Compound	Space group	System	Method	Electron effective mass m* [mₑ]
InAlN2	P3m1	-	DFT-LDA	0.13
TiSi4C5	R3m	-1% (0001) biaxial strain	GFN1-xTB (tight binding)	1.76